a-InGaZnO4 model prepared by cooling at 270 K/ps, Ga atom (with a share of the trapped electrons; neighbours O at 1.89, 1.90, 1.95 and 2.19 Å; nearest metal Zn at 2.60 Å; 3.64 Å from the defect) at an O vacancy holding one H (charge -1; as H on metal; the missing O was bonded to 2 In and 2 Zn; nearest metals Zn at 1.8 Å, In at 2.1 Å, Zn at 2.1 Å, In at 2.4 Å and Ga at 3.3 Å)
functional: r2SCAN
remark: such values missed their lab check; a learned potential made the glass; it may ionize in a larger cell; metals trap two of the electrons, and in HSE06 such forms are almost never as stable as charge +1
nuclear quadrupole coupling constant C_Q of ⁷¹Ga: 17.4 MHz
quadrupole asymmetry parameter η: 0.55

a-InGaZnO (In:Ga:Zn = 1:4:1), Ga atom (bonded to 4 O; 3.38 Å from the defect) at an O vacancy (charge 0; the missing O was bonded to 1 In and 2 Ga; nearest metals Ga at 1.3 Å, Ga at 1.7 Å, In at 2.5 Å, Ga at 3.1 Å and Ga at 3.4 Å)
functional: r2SCAN
remark: such values missed their lab check; a learned potential made the glass
nuclear quadrupole coupling constant C_Q of ⁷¹Ga: 17.5 MHz
quadrupole asymmetry parameter η: 0.71

a-InGaZnO (In:Ga:Zn = 2:3:1), Ga atom (bonded to 5 O; to 4 O without the defect; 3.61 Å from the defect) at interstitial H (charge +1; as a hydroxyl; nearest metals Ga at 2.4 Å, Ga at 2.5 Å, Ga at 2.8 Å, Ga at 2.8 Å and In at 3.2 Å)
functional: r2SCAN
remark: such values missed their lab check; a learned potential made the glass
nuclear quadrupole coupling constant C_Q of ⁷¹Ga: -23.4 MHz
quadrupole asymmetry parameter η: 0.67

glassy Ga2O3, Ga atom (bonded to 6 O; 2.67 Å from the defect) at interstitial H (charge +1; as a hydroxyl; nearest metals Ga at 2.5 Å, Ga at 2.7 Å, Ga at 2.8 Å, Ga at 2.8 Å and Ga at 2.8 Å)
functional: r2SCAN
remark: such values missed their lab check; a learned potential made the glass
nuclear quadrupole coupling constant C_Q of ⁷¹Ga: -13.0 MHz
quadrupole asymmetry parameter η: 0.17

a-InGaO (In:Ga = 1:2), Ga atom (bonded to 4 O; 3.43 Å from the defect) at an O vacancy (charge 0; the missing O was bonded to 1 In and 2 Ga; nearest metals Ga at 1.4 Å, Ga at 2.0 Å, In at 2.1 Å, Ga at 3.4 Å and Ga at 3.4 Å)
functional: r2SCAN
remark: such values missed their lab check; a learned potential made the glass
nuclear quadrupole coupling constant C_Q of ⁷¹Ga: -16.4 MHz
quadrupole asymmetry parameter η: 0.44